Calculated properties

We ran transition-state theory on r2SCAN+rVV10 on the reaction Ru(tmm)(CO)3 → Ru(tmm)(CO)2* + CO* (Ru(tmm)(CO)3 = tricarbonyl(trimethylenemethane)ruthenium) at a full inhibitor layer of benzenethiol (bound by PhSH → C6H5S* + ½ H2; 1.9 per nm²) on clean (0001) surface of ruthenium (supercell area 1.57 nm², p_gas = 10 Pa) (remark: not checked against measurements; from a constrained structure, not a true saddle; the inhibitors move aside, over an unknown barrier; the product can fall back, so it assumes a further step that takes 1 s; the top may be a constrained point on the way into the layer; with estimated vibrations) and found that its lg(r_net / s⁻¹) per site, competing pathways excluded, T = 150 °C is -3.3, its lg(r_net / s⁻¹) per site, competing pathways excluded, T = 250 °C is -5.4 and its lg(r_net / s⁻¹) per site, competing pathways excluded, T = 350 °C is -6.8.

When the reaction O-H* + Hf(MeCp)2Me(OMe) → O-Hf(MeCp)2Me* + MeOH (Hf(MeCp)2Me(OMe) = methoxo(methyl)bis(methylcyclopentadienyl)hafnium) on OH-terminated 4H-SiC(0001) (one OH per surface Si atom) (supercell area 0.98 nm², p_gas = 10 Pa) is calculated with transition-state theory on optB88-vdW//r2SCAN+rVV10 (remark: r2SCAN+rVV10 missed its lab check on sticking probabilities; on the hexagonally stacked one of this polytype's two terraces; with estimated vibrations), the lg(r_net / s⁻¹) per site, competing pathways excluded, T = 150 °C is -12.9, the lg(r_net / s⁻¹) per site, competing pathways excluded, T = 250 °C is -11.3, the lg(r_net / s⁻¹) per site, competing pathways excluded, T = 350 °C is -10.2 and the lg(r_net / s⁻¹) per site, competing pathways excluded, T = 450 °C is -9.4.